DFT results

formula & space group & case & method & remark & initial-state Cu 2p core-level shift (CLS, binding-energy scale) from pristine bulk for one atom in the shell 4.0 Å from the defect center, higher in value of the shell's 2 site classes [eV] & initial-state Cu 2p core-level shift ΔE$_B$ with respect to the perfect crystal for the atom at 4.6 Å from the defect centre [eV] & Cu 2p core-electron binding energy shift ΔCEBE referenced to defect-free bulk (initial-state model, mean of 2 atoms at a distance of 4.8 Å from the defect centre) [eV] & Cu 2p core-electron binding energy shift ΔCEBE referenced to defect-free bulk (initial-state model, mean of 2 atoms at a distance of 5.5 Å from the defect centre) [eV] \\
\hline
cubic dicopper oxide & Pn$\bar{3}$m & Cl$_{\mathrm{O}}$–Cl$_{\mathrm{O}}$, charge state 0 & r2SCAN & such values missed their lab check, which had only other elements & 0.36 & 0.43 & -0.38 & 0.48 \\